the aqueous equilibrium [NbO(OH)3(H2O)2] + C6H8O7 ⇌ [Nb(C6H6O7)(OH)3] + 3 H2O, ligand, in any protonation state: citrate by ωB97M-V/SMD//B3LYP-D4 with 12 explicit outer waters (remark: not checked against measurements, and ωB97M-V/SMD's mean absolute error on binding constants is 1.8 log units) -> logarithmic equilibrium constant log K at 25 °C 4.1, Δ<sub>r</sub>G° at 25 °C -23.4 kJ mol⁻¹
reaction [NbO(O<sub>2</sub>)(OH)(H<sub>2</sub>O)<sub>3</sub>] + H<sub>2</sub>O<sub>2</sub> ⇌ [Nb(O<sub>2</sub>)<sub>2</sub>(OH)(H<sub>2</sub>O)<sub>3</sub>] + H<sub>2</sub>O in aqueous solution, ligand, in any protonation state: peroxide by ωB97M-V/SMD//B3LYP-D4 with no outer waters (remark: not checked against measurements, and ωB97M-V/SMD's mean absolute error on binding constants is 8.1 log units) -> logarithmic equilibrium constant log K at 25 °C 3.1, Δ<sub>r</sub>G° at 25 °C -17.5 kJ mol⁻¹